Crystal	Symmetry	Case	Theory	Closest He-C contact [Å]	Closest He-Ta contact [Å]	Distance between the He atom and the closest Ta site of the perfect lattice [Å]
TaC (tantalum monocarbide)	Fm-3m, no. 225	He_i, most stable position, He coordination: 4 C + 4 Ta	r2SCAN	2.01	2.08	1.93